formula; system; method; remark; energy of the transition state relative to the neutral passivated site alone and a hole at the valence edge of Si0.75Ge0.25 [eV]
SiO₂ on Si₀.₇₅Ge₀.₂₅(001) coherently strained to Si; Si dangling bond (backed by two Si and one Ge, a centre of the Pb family) near the interface, 0.9 Å into the Si0.75Ge0.25 from interface 1, total charge +1, reaction: Si-H → bare Si + H in a nearby bond; HISS; "one path at one site in one model; more than one step, with one saddle converged; the same calculation in HSE06 missed its lab check"; 2.76